First-principles data

| Crystal | Method | Remark | φBp [eV] |
|---|---|---|---|
| Sb3Ir gate electrode on a-HfO2 | r2SCAN with HSE06 band edges | a learned potential made the glass; doubtful | 3.185 |
| crystalline Ta3VC4 gate electrode on a-ZrO2 | r2SCAN with HSE06 band edges | a learned potential made the glass; doubtful | 3.949 |
| crystalline Zr3TaN4 gate electrode on a-HfO2, interfacial oxygen 2 nm⁻² | r2SCAN with HSE06 band edges | a learned potential made the glass; doubtful | 4.008 |
| Mg3Ir gate electrode on a-ZrO2 | r2SCAN with HSE06 band edges | a learned potential made the glass; doubtful | 4.352 |
| largely disordered Ba3Lu gate electrode on a-ZrO2, interfacial oxygen 4.5 nm⁻² | r2SCAN with HSE06 band edges | a learned potential made the glass; doubtful | 4.412 |
| largely disordered SrTl gate electrode on a-HfO2 | r2SCAN with HSE06 band edges | a learned potential made the glass; doubtful | 4.576 |
| InNi gate electrode on a-HfO2 | r2SCAN with HSE06 band edges | a learned potential made the glass; doubtful | 3.819 |
| largely disordered Au3Zr gate electrode on a-Al2O3 | r2SCAN with HSE06 band edges | a learned potential made the glass; doubtful | 4.392 |